First-principles data

Nb5WC2N4 (space group No. 44), Ti substitutional on Nb (Ti_Nb) (site 1 of 3), substitution level 1/10
functional: r2SCAN
substitutional energy: -0.2 eV

hexagonal YGaO3 (space group No. 185), Hf substitutional on Y (Hf_Y) (site 1 of 2), substitution level 1/6
functional: AM05
theoretical maximum gap around the Fermi energy: 2.925 eV
theoretical HOMO-LUMO energy gap ΔE_HL: 0.000 eV

Ga3PAs2(110) slab (space group No. 20), d_slab = 10.6 Å
functional: HISS+SOC
electron affinity χ: 3.8 eV

β-Li3PO4 (space group Pmn21), N substituting for O (site 3 of 3), 1 in 16
functional: HSE06
unit-cell edge length a: 6.080 Å
unit-cell edge length b: 5.219 Å
cell parameter along the c axis: 4.900 Å
mean shortest interatomic distance from the doping site: 1.619 Å
volumetric strain based on volume per atom: 1.083 %

ScZr2P(001) slab (space group No. 63), d_slab = 12.5 Å
functional: MS-PBEl
workfunction: 3.2 eV

LuBi2O4I (space group No. 123), Cd substitutional on Lu (Cd_Lu), substitution level 1/4
functional: AM05
remark: doubtful
net magnetic moment of the simulation cell (spin only): 0.438 Bohr magnetons
highest spin magnetic moment among all atomic sites: 0.109 Bohr magnetons

MgGeO3 ilmenite
functional: SCAN
effective mass of electrons: 0.35 m_e

Ca2CuO3 (space group No. 71), F substitutional on O (F_O) (next to 2 Cu), substitution level 1/15
functional: PBEsol
remark: doubtful: the average over energy may be far from the value at the Fermi level itself, and can even change the other way
DOS within ~0.4 eV of E_F: 0.153 states/eV per atom

ordered Cu2ZnSi0.5Ge0.5S4 (space group No. 38)
functional: LAK
theoretical band-gap energy: 1.3 eV

TaCu2Zn3(110) slab (space group No. 123), d_slab = 4.0 Å
functional: HSEsol+SOC
workfunction: 4.4 eV

Sc5Pt4Zn (space group P4/mmm), Pd substituting for Pt (next to 5 Pt, 8 Sc and 1 Zn), 1 in 16
functional: PBEsol
substitutional energy: 0.6 eV

Ag5ZnSb (space group No. 123), Ni substitutional on Zn (Ni_Zn), substitution level 1/4
functional: r2SCAN
DOS within ~0.4 eV of E_F: 0.399 states/eV per atom

Ti2NbGe2 (space group No. 127)
functional: r2SCAN
DOS within ~0.4 eV of E_F: 0.505 states/eV per atom

ordered Cd0.4Hg0.4Zn0.2S (space group No. 22), Li substitutional on Hg (Li_Hg), substitution level 1/6
functional: MACE-MPA-0+D3(BJ) (machine-learned potential)
substitutional energy: -1.6 eV

Cr3CoB2 (space group No. 42)
functional: PBEsol
DOS within ~0.4 eV of E_F: 0.677 states/eV per atom

Ba2AuIn4Ge3 (space group No. 115), Hg substitutional on In (Hg_In) (site 3 of 3), doped with 12.5% mercury
functional: r2SCAN
cell parameter along the c axis: 10.90 Å
average distance from the dopant site to its 5 nearest neighbors: 2.821 Å
volumetric strain based on volume per atom: -0.300 %

Cu2CdGeSe2Te2 (space group No. 5), Ga substitutional on Ge (Ga_Ge), substitution level 1/4
functional: rev-vdW-DF2
remark: doubtful: it includes the strain energy of another functional's geometry
substitutional energy: -0.7 eV

Mg4PdZn2(0001) slab (space group No. 166), d_slab = 7.2 Å
functional: BEEF-vdW
theoretical band-gap energy: 0.0 eV

Cr3Ir (space group Pm-3n)
functional: HSEsol
DOS within ~0.4 eV of E_F: 0.896 states/eV per atom

Pb4SnSe2Te3(100) slab (space group No. 107), d_slab = 4.4 Å
functional: HSEsol
ionization potential (IP): 5.1 eV

Ta3WSe8, neutral Se monovacancy (V_Se) (site 3 of 4) in a sheet, simulation box of 36 atoms
functional: MS-PBEl
remark: doubtful: a label or description may not fit the structure that was computed
workfunction: 5.4 eV

SrMgAg(100) slab (space group No. 129), d_slab = 4.5 Å
functional: r2SCAN
remark: doubtful
workfunction: 2.5 eV

InAlPSb (space group R3m), (11-20) surface, 10.5 Å film
functional: HSE06
theoretical E_g (direct): 1.417 eV

TiSn4Se10, freestanding sheet
functional: vdW-DF3-opt1
electron affinity χ: 5.9 eV